Simulation summary

Task: estimate the revTPSS result for Bi2LuO4Cl in P4/mmm, tetragonal (remark: doubtful: the result may have an error that comes from the set-up or the analysis).
Answer: calculated lowest direct bandgap 1.441 eV

Task: estimate the DFT (PBE) result for SnSiO3 in R-3, rhombohedral.
Answer: calculated lowest direct bandgap 3.081 eV

Task: estimate the rev-vdW-DF2 result for AgScSe2 in P-3m1, trigonal (+1.5% biaxial strain in the (0001) plane, other dimensions held).
Answer: calculated lowest direct bandgap 1.246 eV

Q: What does PBE0 give for ordered Ga0.5Al0.5As in P3m1, trigonal?
A: The calculated lowest direct bandgap is 2.198 eV.

Q: What does MS2 give for B1 CdS?
A: The calculated lowest direct bandgap is 2.188 eV.
In experiments on CdS (P63mc), the band gap is 2.42 eV (bulk).

Task: estimate the WC result for GaBaGeH in P3m1, trigonal (remark: doubtful: the gap is so narrow that the bands may be crossed or inverted).
Answer: calculated lowest direct bandgap 0.170 eV

Task: estimate the HSE06@PBE result for YRbS2 in R-3m, rhombohedral.
Answer: calculated lowest direct bandgap 4.058 eV

Task: estimate the DFT-LDA result for YNaS2 in R-3m, rhombohedral (on the lattice of NaInS2).
Answer: calculated lowest direct bandgap 2.525 eV

Q: What does GW (G0W0@PBE) give for 3C-SiC (+5.4% shear strain between [001] and [110])?
A: The calculated lowest direct bandgap is 5.171 eV.
In the lab, unstrained SiC (3C, F-43m) shows a smallest direct gap of 6.0 eV (298 K).

Task: estimate the HSEsol result for rock-salt BaTe in Fm-3m, cubic (-0.75% uniaxial strain along [110]).
Answer: calculated lowest direct bandgap 2.565 eV

Q: What does GW (G0W0@PBE) give for MgO in Fm-3m (-3.6% biaxial strain in the (111) plane)?
A: The calculated lowest direct bandgap is 7.707 eV.
As measured, unstrained MgO (magnesia, Fm-3m) has a band gap of 7.8 eV.

Task: estimate the r2SCAN meta-GGA result for MgS in Fm-3m, cubic (on the lattice of MgSe).
Answer: calculated lowest direct bandgap 3.486 eV